Calculated properties

When an AuCa6Pt5(001) slab (space group Immm, orthorhombic) (22.0 Å film) is calculated with HISS, the density of states within about 0.2 eV of the Fermi level is 0.166 states/eV per atom.

When a Co7Rh3(110) slab (space group Amm2, orthorhombic) (7.8 Å film) is calculated with r2SCAN, the density of states within about 0.2 eV of the Fermi level is 0.778 states/eV per atom, the spin polarisation near the Fermi level is -59.00 % and the largest spin moment on one atom is 2.207 μB.

When IrCoGe4 (space group P4/mmm) is calculated with r²SCAN+rVV10, the density of states within about 0.2 eV of the Fermi level is 0.376 states/eV per atom.

When the (10-10) surface of La3Au2Ag3 (space group P-62m) (12.9 Å film) is calculated with r²SCAN+SOC (remark: doubtful), the density of states within about 0.2 eV of the Fermi level is 0.847 states/eV per atom.

When a Ga2HfZr2(100) slab (space group P4/mbm, tetragonal) (3.6 Å film) is calculated with PBEsol, the density of states within about 0.2 eV of the Fermi level is 1.700 states/eV per atom.

When a nanosheet of CNb2Se2 (space group R-3m, rhombohedral) (2 layers) is calculated with LDA, the density of states within about 0.2 eV of the Fermi level is 0.237 states/eV per atom.

We ran rVV10 on HfTe6Ti2 (space group P-31m, trigonal) and found that its density of states within about 0.2 eV of the Fermi level is 0.503 states/eV per atom, its shear modulus (Hill average) is 19.14 GPa, its Young's modulus (Hill average) is 47.99 GPa, its elastic constant C11 is 73.53 GPa, its elastic constant C12 is 20.11 GPa and its elastic constant C13 is 17.09 GPa.

We ran LDA on a GeN2SiV4(11-20) slab (space group P-6m2, hexagonal) (4.4 Å film) and found that its density of states within about 0.2 eV of the Fermi level is 0.831 states/eV per atom.

We ran r2SCAN on the (001) surface of ScPtIn2 (space group Cmcm) (7.6 Å film) and found that its density of states within about 0.2 eV of the Fermi level is 0.603 states/eV per atom.

When an AgAu2Zn4(0001) slab (space group R-3m, rhombohedral) (6.9 Å film) is calculated with GAM, the density of states within about 0.2 eV of the Fermi level is 0.409 states/eV per atom.

When the (110) surface of Ni3AuZn2 (space group P4/mmm) (7.9 Å film) is calculated with optPBE-vdW, the density of states within about 0.2 eV of the Fermi level is 0.518 states/eV per atom.

When the (100) surface of Eu5Pd2 (space group C2/c) (8.2 Å film) is calculated with r2SCAN, the density of states within about 0.2 eV of the Fermi level is 1.204 states/eV per atom, the spin polarisation near the Fermi level is 61.80 % and the largest spin moment on one atom is 6.671 μB.

We ran rev-vdW-DF2 on a slab model of the (001) surface of O2Ti5 (about 8 Å thick, with Hf for the outermost Ti) and found that its density of states within about 0.2 eV of the Fermi level is 0.834 states/eV per atom.

We ran r²SCAN+SOC on an Au2CuZn4(0001) slab (space group R-3m, rhombohedral) (13.6 Å film) and found that its density of states within about 0.2 eV of the Fermi level is 0.260 states/eV per atom.

When Co3Fe5 (space group I4/mmm, tetragonal) is calculated with PBEsol+SOC, the density of states within about 0.2 eV of the Fermi level is 0.459 states/eV per atom, the largest spin moment on one atom is 2.687 μB and the largest orbital moment on one atom, in size is 0.076 μB.

When AgInSe2 (space group R3m) is calculated with r²SCAN+D3(BJ), the density of states within about 0.2 eV of the Fermi level is 0.151 states/eV per atom and the mean Fermi velocity is 2.899 10⁵ m/s.